rhombohedral Cd3Hg2Zn2Se7 (space group R3m, rhombohedral) by PBEsol -> elastic constant C44 14.87 GPa, Poisson's ratio (Hill average) 0.358, longitudinal speed of sound in a polycrystal 3.480 km/s, transverse speed of sound in a polycrystal 1.636 km/s, elastic Debye temperature 183.5 K
trigonal Sc2MnRu2Sn (space group P-3m1, trigonal) by MACE-MPA-0 (machine-learned potential) -> elastic constant C44 65.73 GPa, Poisson's ratio (Hill average) 0.256, longitudinal speed of sound in a polycrystal 5.396 km/s, transverse speed of sound in a polycrystal 3.089 km/s, elastic Debye temperature 401.0 K